Formula  Space group  Method  Result
Mo<sub>4</sub>Mn<sub>2</sub>Zn<sub>3</sub>C<sub>3</sub>  C2/c  r²SCAN  orbital-resolved DOS at E<sub>F</sub> for Mo 4d (eV⁻¹ per Mo atom) 0.96; orbital-resolved DOS at E<sub>F</sub> for Mn 3d (eV⁻¹ per Mn atom) 0.56; orbital-resolved DOS at E<sub>F</sub> for Zn 3d (eV⁻¹ per Zn atom) 0.020; orbital-resolved DOS at E<sub>F</sub> for C 2p (eV⁻¹ per C atom) 0.096
Cu<sub>5</sub>Al<sub>2</sub>Si  Pbam  r²SCAN  orbital-resolved DOS at E<sub>F</sub> for Cu 3d (eV⁻¹ per Cu atom) 0.091; orbital-resolved DOS at E<sub>F</sub> for Al 3p (eV⁻¹ per Al atom) 0.33; orbital-resolved DOS at E<sub>F</sub> for Si 3p (eV⁻¹ per Si atom) 0.30
La<sub>6</sub>Mg<sub>23</sub>Ir  Fm-3m  r²SCAN  orbital-resolved DOS at E<sub>F</sub> for La 5d (eV⁻¹ per La atom) 2.16; orbital-resolved DOS at E<sub>F</sub> for La 4f (eV⁻¹ per La atom) 0.14; orbital-resolved DOS at E<sub>F</sub> for Ir 5d (eV⁻¹ per Ir atom) 0.25
Y2ZrIr2  Immm  r²SCAN  orbital-resolved DOS at E<sub>F</sub> for Y 4d (eV⁻¹ per Y atom) 0.60; orbital-resolved DOS at E<sub>F</sub> for Zr 4d (eV⁻¹ per Zr atom) 1.19; orbital-resolved DOS at E<sub>F</sub> for Ir 5d (eV⁻¹ per Ir atom) 0.28
NiPdNbTe<sub>3</sub>  P2<sub>1</sub>/m  r²SCAN+rVV10  orbital-resolved DOS at E<sub>F</sub> for Ni 3d (eV⁻¹ per Ni atom) 0.79; orbital-resolved DOS at E<sub>F</sub> for Pd 4d (eV⁻¹ per Pd atom) 0.20; orbital-resolved DOS at E<sub>F</sub> for Nb 4d (eV⁻¹ per Nb atom) 0.54; orbital-resolved DOS at E<sub>F</sub> for Te 5s (eV⁻¹ per Te atom) 0.008; orbital-resolved DOS at E<sub>F</sub> for Te 5p (eV⁻¹ per Te atom) 0.33
La<sub>3</sub>IrIn<sub>3</sub>Si<sub>2</sub>  P-62m  r²SCAN  orbital-resolved DOS at E<sub>F</sub> for La 5d (eV⁻¹ per La atom) 0.46; orbital-resolved DOS at E<sub>F</sub> for La 4f (eV⁻¹ per La atom) 0.047; orbital-resolved DOS at E<sub>F</sub> for Ir 5d (eV⁻¹ per Ir atom) 0.15; orbital-resolved DOS at E<sub>F</sub> for In 5s (eV⁻¹ per In atom) 0.008; orbital-resolved DOS at E<sub>F</sub> for In 5p (eV⁻¹ per In atom) 0.14; orbital-resolved DOS at E<sub>F</sub> for Si 3p (eV⁻¹ per Si atom) 0.068
Ba<sub>2</sub>RhPtIn<sub>4</sub>  Amm2  r²SCAN  orbital-resolved DOS at E<sub>F</sub> for Ba 5d (eV⁻¹ per Ba atom) 0.37; orbital-resolved DOS at E<sub>F</sub> for Rh 4d (eV⁻¹ per Rh atom) 0.49; orbital-resolved DOS at E<sub>F</sub> for Pt 5d (eV⁻¹ per Pt atom) 0.19; orbital-resolved DOS at E<sub>F</sub> for In 5s (eV⁻¹ per In atom) 0.060; orbital-resolved DOS at E<sub>F</sub> for In 5p (eV⁻¹ per In atom) 0.42
Ba<sub>2</sub>Au<sub>7</sub>Ga<sub>2</sub>  C2/m  r²SCAN  orbital-resolved DOS at E<sub>F</sub> for Ba 5d (eV⁻¹ per Ba atom) 0.38; orbital-resolved DOS at E<sub>F</sub> for Au 5d (eV⁻¹ per Au atom) 0.049; orbital-resolved DOS at E<sub>F</sub> for Ga 4s (eV⁻¹ per Ga atom) 0.071; orbital-resolved DOS at E<sub>F</sub> for Ga 4p (eV⁻¹ per Ga atom) 0.49
Mn<sub>3</sub>Bi<sub>2</sub>Se<sub>2</sub>  C2/m  r²SCAN  orbital-resolved DOS at E<sub>F</sub> for Mn 3d (eV⁻¹ per Mn atom) 0.16; orbital-resolved DOS at E<sub>F</sub> for Bi 6s (eV⁻¹ per Bi atom) 0.007; orbital-resolved DOS at E<sub>F</sub> for Bi 6p (eV⁻¹ per Bi atom) 0.49; orbital-resolved DOS at E<sub>F</sub> for Se 4p (eV⁻¹ per Se atom) 0.22
MgNiIn<sub>2</sub>  Cmcm  r²SCAN  orbital-resolved DOS at E<sub>F</sub> for Ni 3d (eV⁻¹ per Ni atom) 0.37; orbital-resolved DOS at E<sub>F</sub> for In 5s (eV⁻¹ per In atom) 0.060; orbital-resolved DOS at E<sub>F</sub> for In 5p (eV⁻¹ per In atom) 0.33
Ba<sub>6</sub>BiTe<sub>2</sub>I<sub>3</sub>  C2/m  r²SCAN+rVV10  orbital-resolved DOS at E<sub>F</sub> for Ba 5d (eV⁻¹ per Ba atom) 0.67; orbital-resolved DOS at E<sub>F</sub> for Bi 6s (eV⁻¹ per Bi atom) 0.001; orbital-resolved DOS at E<sub>F</sub> for Bi 6p (eV⁻¹ per Bi atom) 0.063; orbital-resolved DOS at E<sub>F</sub> for Te 5s (eV⁻¹ per Te atom) 0.001; orbital-resolved DOS at E<sub>F</sub> for Te 5p (eV⁻¹ per Te atom) 0.033; orbital-resolved DOS at E<sub>F</sub> for I 5p (eV⁻¹ per I atom) 0.031
Y<sub>2</sub>AgGa<sub>8</sub>  P4/mmm  r²SCAN  orbital-resolved DOS at E<sub>F</sub> for Y 4d (eV⁻¹ per Y atom) 0.41; orbital-resolved DOS at E<sub>F</sub> for Ag 4d (eV⁻¹ per Ag atom) 0.087; orbital-resolved DOS at E<sub>F</sub> for Ga 4s (eV⁻¹ per Ga atom) 0.091; orbital-resolved DOS at E<sub>F</sub> for Ga 4p (eV⁻¹ per Ga atom) 0.24
Sc<sub>4</sub>AsTe<sub>4</sub>  C2/m  r²SCAN+rVV10  orbital-resolved DOS at E<sub>F</sub> for Sc 3d (eV⁻¹ per Sc atom) 0.58; orbital-resolved DOS at E<sub>F</sub> for As 4s (eV⁻¹ per As atom) 0.002; orbital-resolved DOS at E<sub>F</sub> for As 4p (eV⁻¹ per As atom) 0.031; orbital-resolved DOS at E<sub>F</sub> for Te 5s (eV⁻¹ per Te atom) 0.001; orbital-resolved DOS at E<sub>F</sub> for Te 5p (eV⁻¹ per Te atom) 0.057
La8RhCu2  C2/m  r²SCAN  orbital-resolved DOS at E<sub>F</sub> for La 5d (eV⁻¹ per La atom) 0.79; orbital-resolved DOS at E<sub>F</sub> for La 4f (eV⁻¹ per La atom) 0.094; orbital-resolved DOS at E<sub>F</sub> for Rh 4d (eV⁻¹ per Rh atom) 0.28; orbital-resolved DOS at E<sub>F</sub> for Cu 3d (eV⁻¹ per Cu atom) 0.089
Ag<sub>8</sub>AuF<sub>6</sub>  P-3  r²SCAN  orbital-resolved DOS at E<sub>F</sub> for Ag 4d (eV⁻¹ per Ag atom) 0.046; orbital-resolved DOS at E<sub>F</sub> for Au 5d (eV⁻¹ per Au atom) 0.014; orbital-resolved DOS at E<sub>F</sub> for F 2p (eV⁻¹ per F atom) 0.053
ScHf2AlC  P4/mmm  r²SCAN  orbital-resolved DOS at E<sub>F</sub> for Sc 3d (eV⁻¹ per Sc atom) 0.53; orbital-resolved DOS at E<sub>F</sub> for Hf 5d (eV⁻¹ per Hf atom) 0.66; orbital-resolved DOS at E<sub>F</sub> for Al 3p (eV⁻¹ per Al atom) 0.020; orbital-resolved DOS at E<sub>F</sub> for C 2p (eV⁻¹ per C atom) 0.055
La<sub>3</sub>Pt<sub>8</sub>Ag  R3m  r²SCAN  orbital-resolved DOS at E<sub>F</sub> for La 5d (eV⁻¹ per La atom) 0.47; orbital-resolved DOS at E<sub>F</sub> for La 4f (eV⁻¹ per La atom) 0.060; orbital-resolved DOS at E<sub>F</sub> for Pt 5d (eV⁻¹ per Pt atom) 0.43; orbital-resolved DOS at E<sub>F</sub> for Ag 4d (eV⁻¹ per Ag atom) 0.029
NbVPt2  Cmmm  r²SCAN  orbital-resolved DOS at E<sub>F</sub> for Nb 4d (eV⁻¹ per Nb atom) 0.81; orbital-resolved DOS at E<sub>F</sub> for V 3d (eV⁻¹ per V atom) 0.93; orbital-resolved DOS at E<sub>F</sub> for Pt 5d (eV⁻¹ per Pt atom) 0.21
Mg<sub>6</sub>Ir<sub>3</sub>Zn  C2/m  r²SCAN  orbital-resolved DOS at E<sub>F</sub> for Ir 5d (eV⁻¹ per Ir atom) 0.66; orbital-resolved DOS at E<sub>F</sub> for Zn 3d (eV⁻¹ per Zn atom) 0.008
DyCuSn  P6<sub>3</sub>mc  r²SCAN  orbital-resolved DOS at E<sub>F</sub> for Dy 5d (eV⁻¹ per Dy atom) 0.21; orbital-resolved DOS at E<sub>F</sub> for Cu 3d (eV⁻¹ per Cu atom) 0.037; orbital-resolved DOS at E<sub>F</sub> for Sn 5s (eV⁻¹ per Sn atom) 0.002; orbital-resolved DOS at E<sub>F</sub> for Sn 5p (eV⁻¹ per Sn atom) 0.071
Ti<sub>3</sub>VN  Pm-3m  r²SCAN  orbital-resolved DOS at E<sub>F</sub> for Ti 3d (eV⁻¹ per Ti atom) 0.66; orbital-resolved DOS at E<sub>F</sub> for V 3d (eV⁻¹ per V atom) 1.04; orbital-resolved DOS at E<sub>F</sub> for N 2p (eV⁻¹ per N atom) 0.029
Y<sub>6</sub>PtSe<sub>3</sub>S<sub>2</sub>  C2/m  r²SCAN  orbital-resolved DOS at E<sub>F</sub> for Y 4d (eV⁻¹ per Y atom) 0.69; orbital-resolved DOS at E<sub>F</sub> for Pt 5d (eV⁻¹ per Pt atom) 0.11; orbital-resolved DOS at E<sub>F</sub> for Se 4p (eV⁻¹ per Se atom) 0.093; orbital-resolved DOS at E<sub>F</sub> for S 3p (eV⁻¹ per S atom) 0.047
Mg<sub>2</sub>Pd<sub>4</sub>Sn<sub>3</sub>  C2/m  r²SCAN  orbital-resolved DOS at E<sub>F</sub> for Pd 4d (eV⁻¹ per Pd atom) 0.21; orbital-resolved DOS at E<sub>F</sub> for Sn 5s (eV⁻¹ per Sn atom) 0.073; orbital-resolved DOS at E<sub>F</sub> for Sn 5p (eV⁻¹ per Sn atom) 0.48
PaIr<sub>3</sub>  Pm-3m  r²SCAN  orbital-resolved DOS at E<sub>F</sub> for Pa 6d (eV⁻¹ per Pa atom) 0.12; orbital-resolved DOS at E<sub>F</sub> for Pa 5f (eV⁻¹ per Pa atom) 0.19; orbital-resolved DOS at E<sub>F</sub> for Ir 5d (eV⁻¹ per Ir atom) 0.40